DFT results

zinc-blende CdS, +3% uniaxial strain along [110] / GGA-PBEsol / directionally averaged hole effective mass (harmonic mean): 0.276 m_e / strain energy per atom: 3.379 meV per atom / applied uniaxial stress (σ > 0 for tension): 1.470 GPa [experiment: unstrained CdS (wurtzite, zincblende): hole mass 0.8 m_e (300 K)]
Al3Ga2InSb6 (R3, #146) / mBJ / directionally averaged hole effective mass (harmonic mean): 0.173 m_e
C9H6AuClN3PS3 (P-1, #2) / r2SCAN+D3(BJ) / directionally averaged hole effective mass (harmonic mean): 1.992 m_e
C6H6Br2N2O (P-1, #2) / r2SCAN+D3(BJ) (remark: doubtful) / directionally averaged hole effective mass (harmonic mean): 3.849 m_e
CaPb4Te5 (R-3m, #166) / GGA-PBEsol / directionally averaged hole effective mass (harmonic mean): 0.137 m_e
GaLi3H6 (C2/m, #12) / MS1 / directionally averaged hole effective mass (harmonic mean): 0.455 m_e
ZrBi2CaO6 (R3, #146) / LDA (remark: doubtful) / directionally averaged hole effective mass (harmonic mean): 2.567 m_e
HgCd3S4 (R3m), on the lattice of HgZn3S4 / GGA-PBEsol / directionally averaged hole effective mass (harmonic mean): 0.237 m_e
K2CaSe2 (P-3m1, #164), +1.6% biaxial strain in the (10-10) plane, other dimensions held / MS0 (remark: doubtful) / directionally averaged hole effective mass (harmonic mean): 2.542 m_e
Hf3Pb2CaO9 (Cmmm, #65), at 3 GPa / GGA-PBEsol (remark: doubtful) / directionally averaged hole effective mass (harmonic mean): 1.630 m_e
BiYNa2Te4 (P2/m, #10) / vdW-DF-C09 (remark: doubtful) / directionally averaged hole effective mass (harmonic mean): 0.354 m_e
GaBN2 (P-4m2, #115), -1% uniaxial strain along [110] / LDA (remark: doubtful: the result may have an error that comes from the set-up or the analysis) / directionally averaged hole effective mass (harmonic mean): 0.594 m_e